Simulation summary

When NaSr$_{3}$Fe$_{8}$As$_{8}$ (001) (C2/m) is calculated with r2SCAN, the surface energy is 0.70 J m-2.
We ran r2SCAN on CdGa$_{7}$Al$_{7}$PbAs$_{16}$ (22-1) (C2) and found that its surface energy is 0.74 J m-2.
When Y$_{4}$C$_{4}$Te (001) (P-1) is calculated with r2SCAN+rVV10, the surface energy is 0.81 J m-2.
We ran r2SCAN+rVV10 on Ag$_{4}$PbMg$_{13}$In$_{2}$Te$_{20}$ (112) (I-4) and found that its surface energy is 0.51 J m-2.
When PtTe$_{6}$ (40-41) (R-3) is calculated with r2SCAN+rVV10, the surface energy is 0.37 J m-2.
We ran r2SCAN on BeGeSi$_{29}$N$_{40}$ (10-1) (P1) (remark: may be polar) and found that its surface energy is 2.55 J m-2.
We ran r2SCAN on La$_{3}$BeN$_{3}$ (110) (P4/mmm) and found that its surface energy is 0.76 J m-2.
We ran r2SCAN on Be$_{2}$Sn$_{3}$Se$_{3}$S$_{3}$Cl$_{4}$ (001) (P-1) and found that its surface energy is 0.01 J m-2.
When SrZr$_{2}$CN$_{2}$ (01-16) (P-3m1) is calculated with r2SCAN, the surface energy is 1.06 J m-2.
We ran r2SCAN on the (120) surface of CuMgSi2O6 (P21/c) and found that its surface energy is 1.12 J m-2.
We ran LDA on V$_{2}$Re (001) (I4/mmm) and found that its surface energy is 3.85 J m-2.
When ScZr$_{2}$N (0001) (R3m) is calculated with r2SCAN, the surface energy is 1.72 J m-2.
When the (10-1) surface of Ba3SrC6 (Pm) is calculated with r2SCAN+rVV10, the surface energy is 0.63 J m-2.
When the (10-11) surface of CuMnS2 (R3m) is calculated with r2SCAN, the surface energy is 0.47 J m-2.
When VWMnFe$_{3}$Al$_{2}$ (11-20) (R3m) (non-spin-polarized) is calculated with r2SCAN, the surface energy is 3.27 J m-2.
When barium tetragermanate-type BaSi$_{4}$O$_{9}$ (02-21) (P321) is calculated with r2SCAN, the surface energy is 1.33 J m-2.